* ZnHf2O5 in Pca21, orthorhombic: r2SCAN meta-GGA V/N 11.3 Å³ per atom
* Ga2AlSbSe3 in Cm, monoclinic: r²SCAN+rVV10 V/N 25.5 Å³ per atom
* Ti2VSiP5 in P21/m, monoclinic: r²SCAN+rVV10 V/N 13.8 Å³ per atom
* LaAgRuO4 in P4/mmm, tetragonal: r2SCAN meta-GGA V/N 14.9 Å³ per atom
* Zn6TeSe4O5(TeO3) in P21, monoclinic, no spin: r²SCAN+rVV10 V/N 17.9 Å³ per atom
* SnMoN in P-1: r²SCAN+rVV10 V/N 19.2 Å³ per atom
* Ca5P3 in C2/m, monoclinic: r²SCAN+rVV10 V/N 24.7 Å³ per atom
* Al3O4(OH) in Cc: r2SCAN meta-GGA V/N 8.0 Å³ per atom